Task: estimate the r2SCAN+SOC result for copper replacing indium in D019 Ti$_3$In (P6$_3$/mmc, No. 194) (25% Cu doping).
Answer: near-Fermi-level density of states (DOS, window half-width ≈ 0.4 eV) 1.267 states/eV per atom

Q: What does HSEsol give for the (010) surface of Hf6CoPd2 (Amm2) (20.6 Å film)?
A: The WF is 4.33 eV.